Calculated properties

crystal & space group & system & functional & remark & mean electron mass [electron masses] \\
\hline
Cd2 Mg1 Te6 Zn3 & #8 & (010)-plane biaxial strain: -2.25%, cell clamped out of plane & DFT-r2SCAN & - & 0.13 \\
Al1 In1 O6 W1 & #163 & (11-20) biaxial strain, ε = -2.4% & DFT-r2SCAN & - & 1.14 \\
Al4 Ba1 O7 & #15 & - & DFT-r2SCAN & - & 0.43 \\
N & P42/mnm & at 4 GPa & HSE06+D3 & - & 0.87 \\
As1 Cs3 O2 S2 & #44 & - & DFT-r2SCAN & - & 0.43 \\
Ca2ZrO4 & I4/mmm & - & DFT-PBEsol & doubtful & 0.52 \\
beta-oxygen (O) & - & (0001) biaxial strain, ε = -1% & HSEsol & - & 2.60 \\
La2 Mg1 O6 Si1 & #148 & (0001) biaxial strain, ε = -2.4% & SCAN & - & 0.68 \\
Bi2 O6 U1 & #164 & (0001) biaxial strain, ε = +2% & HISS & - & 3.64 \\
Br2 Ga1 I1 & #12 & - & r²SCAN+D3(BJ) & - & 1.14 \\
O7 Sr2 V2 & #63 & in the unit cell of Sr2Ta2O7 & DFT-r2SCAN & - & 1.74 \\
C6H11NO2 & #2 & uniaxial [010] strain of +0.5% & rVV10 & doubtful: the cell isn't fully relaxed & 2.68 \\